First-principles data

According to r2SCAN+U, LaU2O7 (space group P2_1/m, No. 11) has an electron mass (along b) of 2.6 m_e and an electron mass (along a) of 4.8 m_e.
At the r2SCAN+rVV10 level, BaAs2P (space group C2/m, No. 12) shows an electron mass (along b) of 0.25 m_e, an electron mass (at 11° from c) of 0.49 m_e and an electron mass (at 11° from the normal to the bc plane) of 1.5 m_e.
According to r²SCAN, BiAuOSe (space group P2_1, No. 4) has an electron mass (along b) of 0.29 m_e, an electron mass (at 2° from a) of 0.52 m_e and an electron mass (at 2° from the normal to the ab plane) of 6.2 m_e.
At the r2SCAN+rVV10 level, C2H12Cl2N8O10Sr (space group P-1, No. 2) shows an electron mass (at 17° from the normal to the bc plane) of 0.68 m_e, an electron mass (at 19° from [011]) of 0.81 m_e and an electron mass (at 12° from [01−1]) of 0.86 m_e.
At the r2SCAN+rVV10 level, CsSrP (space group P4/nmm, No. 129) shows an electron mass (in the ab plane) of 0.43 m_e and an electron mass (along c) of 0.91 m_e.
At the r2SCAN+rVV10 level, NaRuH2Cl8 (space group C2/m) shows an electron mass (along b) of 1.9 m_e and an electron mass (along a) of 6.0 m_e.
At the r2SCAN+U level, V4O3F9 (space group P1, No. 1) shows an electron mass (at 6° from [1−10]) of 24 m_e.
According to r²SCAN, Rb4P2O7 (space group P6_3/mmc, No. 194) has an electron mass (in the ab plane) of 0.61 m_e and an electron mass (along c) of 0.52 m_e.